First-principles data

ωB97M-V without VV10//ωB97X-D3(BJ) run on gaseous Y(OH)3, name: trihydroxoyttrium finished: dipole moment μ = 0.01 D
r²SCAN run on chlorine incorporated on the aluminum sublattice at the Σ5 (310) symmetric tilt grain boundary about [001] in CsCl-type RuAl, with 1.18 solute atoms per square nanometre (remark: not checked against measurements) finished: minimum E_seg with respect to an equivalent bulk RuAl site (negative if bound) = -1.83 eV